With rev-vdW-DF2, we obtain for Pb3SeTe2 (Immm, orthorhombic) a formation energy of -0.52 eV/atom.
With MS-PBEl, we obtain for Ga2In3Sc3N8 (P2/m, monoclinic) (remark: doubtful: it includes the strain energy of another functional's geometry) a formation energy of -0.49 eV/atom.
With LAK, we obtain for LaNiIn3 (I-4m2) (remark: doubtful: it includes the strain energy of another functional's geometry) a formation energy of -0.27 eV/atom.
Calculations on Al2AuY (Cmcm, orthorhombic) with SCAN+rVV10 (remark: doubtful: it includes the strain energy of another functional's geometry) yield a formation energy of -0.91 eV/atom.
With PET-OMAD-S (machine-learned potential), we obtain for InGa3As4 (Pm) a formation energy of -0.26 eV/atom.
Calculations on Ba2AsCl (P4/mmm, tetragonal) with WC yield a formation energy of -1.67 eV/atom.
With hybrid DFT (HSE06), we obtain for LiNa3Cl4 (Imm2, orthorhombic) a formation energy of -1.90 eV/atom.
Calculations on Cu3Cs3As2 (R-3m, rhombohedral) with DFT-PBEsol yield a formation energy of -0.25 eV/atom.
With hybrid DFT (HSE06), we obtain for WTiC (Pmn21, orthorhombic) (remark: doubtful: it includes the strain energy of another functional's geometry) a formation energy of -0.56 eV/atom.
With DFT (LDA), we obtain for TiZrC (Pmmn, orthorhombic) (remark: doubtful: it includes the strain energy of another functional's geometry) a formation energy of -0.64 eV/atom.
Calculations on Au2CaGeS4 (I222, orthorhombic) with PBEsol+D3(BJ) (remark: doubtful: it includes the strain energy of another functional's geometry) yield a formation energy of -0.69 eV/atom.
With DFT (r2SCAN), we obtain for TlRhTiMg (F-43m, cubic) a formation energy of -0.22 eV/atom.